Calculated properties

According to DFT (PBE), Pt3Al [Pm-3m] has a density of 16.89 g/cm³, an energy above competing phases of 16 meV/atom, a cohesive energy of 5.69 eV/atom and a states at Fermi level of 0.75 per eV per atom. Experiment gives Pt3Al (phase not stated) a density of 17.453 g/cm³ (X-ray).

According to r2SCAN meta-GGA, Nd₃Lu₄Mg₁₃ [R3m, #160] has a formation energy of -0.1 eV per atom.

At the r²SCAN+rVV10 level, the (0001) surface of bismuth sulfochloride [P3̄m1, #164] shows an ionization potential of 6.9 eV.

According to r2SCAN meta-GGA, LaNdPt₂InSnGe₂ [Immm, #71] has a volume of 22 Å³ per atom.

According to r²SCAN+rVV10, LiAgF₆ [P3̄1c, #163] has a volume of 12 Å³ per atom.

At the HSE06 hybrid DFT level, PbPt₂O₆ [P3̄1m, #162] shows a computed band gap of 2.7 eV.

At the PBE-D4 level, Cd-based ZIF with Cl at ring position 2 and H at ring positions 4 and 5 shows a stiffness under even strain of 4.76 GPa, a static permittivity of 2.08 and a largest sphere that fits of 12.4 Å.

According to PBEsol, Si: silicon with 2 B added and 3 Si removed, in charge state −2, structure b5cf2c has an energy from the start of -0.27 eV.

According to DFT (PBE), CsCoSn₄ [I4/mcm, #140] has a net magnetic moment of 0.0 μB per atom.

According to r2SCAN meta-GGA, ZrAlSb [P4/nmm, #129] has a bulk modulus of 90 GPa.

According to r²SCAN+rVV10, CsSrPd₃Sb₃ [C2/m, #12] has an energy above competing phases of 35 meV/atom and a states at Fermi level of 0.52 per eV per atom.

At the r2SCAN meta-GGA level, InMoN₂ [P6̄m2, #187] shows a density of 7.70 g/cm³, a cohesive energy of 4.65 eV/atom and a states at Fermi level of 0.507 per eV per atom.